First-principles data

Within r²SCAN molecular dynamics, a struck P lattice atom in indium(III) phosphide (F-43m, cubic) (coordination 4 In, 144-atom box, 0 K, recoil angle ≈3° to [110] and 33° to a PKA-to-neighbor bond vector, impact parameter b = 0.2 Å for P 4.2 Å ahead) (remark: not checked against measurements; may be off, as a trajectory didn't conserve energy well) is found to have a displacement threshold energy Ed for creating a stable defect of any kind of 16.4 eV and an Ed (Frenkel defect, not necessarily of the primary knock-on atom) of 16.4 eV. Within TASK on r²SCAN geometries, AlSb (space group F-43m) doped with Se to 1.1×10²¹ cm⁻³ (6.25% substitution of Sb) (regular array of uncharged dopant atoms, r2SCAN+rVV10-optimized cell of the undoped host, spin-orbit effects omitted) (remark: the same calculation in HSE06 missed its lab check) is found to have a calculated Eg(charged) − Eg(neutral) for the undoped host with as many extra electrons in jellium of -0.072 eV. Within r²SCAN, Al on Zn's site near the interface of amorphous Al2O3 on amorphous InGaZn4O7 (1.5 Å into the amorphous InGaZn4O7 from interface 2, at a site bonded to 4 O, Fermi level at the VBM of amorphous InGaZn4O7, against fcc Al and hcp Zn) (remark: one site in one model; not checked against measurements) is found to have a formation energy for a defect charge of +1 of -4.43 eV. Within HSE06, Sr on In's site in InAlP2 (P-4m2) (with the pure elements as reservoirs) (remark: not checked against measurements) is found to have a defect formation energy with EF halfway between the VBM and CBM of 0.41 eV, a most stable charge state with the Fermi level at midgap of -1 e, an E_f(q = +2, EF = E_VBM) of 0.69 eV, an E_f(q = 0, EF = E_VBM) of 1.16 eV and an E_f(q = -1, EF = E_VBM) of 1.54 eV. A pair of Ti atoms, each substituting for Co, in cobalt (Fm-3m, cubic) (supercell of 108 sites, pair 3.44 Å apart on sites 3.51 Å apart with 4 host neighbours in common, moments aligned parallel) was studied in r²SCAN (remark: this method missed its lab check on indium's pairs in Cu and Ag; r2SCAN overstates cobalt's moment), where its binding energy (positive for attraction) equals 0.101 eV. Within LDA on r²SCAN+rVV10 geometries, a polar o-phase (Pca21) Hf0.5Zr0.5O2 (001) layer between two grounded Nb (001) contacts (8 cation layers thick, ordered alloy, bcc Nb strained to match the film, abrupt interfaces, single domain, polarization referenced to cubic fluorite) (remark: not checked against measurements) is found to have an Ez in the film (+z along the out-of-plane polarization) of -1.5 MV/cm. Within ωB97M-V/SMD//B3LYP-D4, Si-C bond rupture in the SiF3-CH2NH2 model cluster by OH⁻(aq), representing a pristine or plasma-processed low-k film (with 3 extra explicit water molecules and 1 M etchant, via an associative route) (remark: this method missed its lab check; the change with temperature is unreliable) is found to have a Gibbs energy of activation at 80 °C taken as the largest increase from the reactants or any preceding minimum of 109.7 kJ mol⁻¹ and a log10 k (Eyring, per bond, k in s⁻¹, 80 °C, 1 M etchant) of -3.4. Within HSE06, Ti at the La position in A-type lanthanum(III) oxide (spin-polarized, total moment 1 μB at charge state +2 and 0 μB at charge state +1) (remark: from an extrapolated curve; such values missed their lab check) is found to have a relaxation energy in charge state +2, from the equilibrium geometry of charge state +1 of 0.98 eV and an electron–phonon coupling strength (Huang–Rhys factor) in charge state +2, from the geometry of charge state +1 of 36. An ordered monolayer of the thiol C8H18S (R-SH → RS* + ½ H2, R = octyl) on unpassivated θ-TaN(0001), Ta-terminated (areal density 3.84 nm⁻², 2-molecule supercell) was studied in rev-vdW-DF2 (remark: this kind of calculation missed its lab check), where its SAM thickness (uncoated surface's top atom to molecules' top atom, H atoms excluded) equals 8.7 angstrom. a Pca2_1 Hf0.5Zr0.5O2 (011) slab in vacuum (8 cation layers) (Ps along c, interleaved Hf and Zr atomic layers, each surface carrying 3 H2O and the positive one donating 1 H⁺ to the negative one, counts per 37 Å² cell) was studied in r²SCAN+rVV10 (remark: not checked against measurements; some molecules are loosely bound and turn easily; sensitive to the arrangement of H; the k-mesh can miss a band edge), where its bulk-based EA of the positively polarized surface equals 1.47 eV and its χ (bulk CBM, P⁻ surface) equals 2.12 eV. Zn2SnO4 (P4122) doped with Ti on 3.12% of the Zn sites (7.7×10²⁰ cm⁻³) (ordered neutral dopants, site CN = 6 (O neighbors), undoped-host lattice (r2SCAN), w/o SOC) was studied in r²SCAN (remark: not checked against measurements), where its Fermi level position with respect to the conduction band edge (EF − Ec) equals 0.960 eV. Within ωB97X-D3(BJ), the activated complex through which SiH2Cl2 oxidatively adds to Mo(CH2CHCHCH2)2 in the gas phase to yield Mo(CH2CHCHCH2)2(SiH2Cl)Cl (step 2 of the 2-step path with 2S+1 = 1) is found to have a modulus of the imaginary frequency ω‡ of 126 cm^-1, a d(Mo–Cl) of the additional bond between the reactants of 3.12 angstrom, a bond order (Mayer) of the additional Mo···Cl bonding interaction between the reactants of 0.26 and a net Hirshfeld charge on the first reactant moiety of 0.35 e.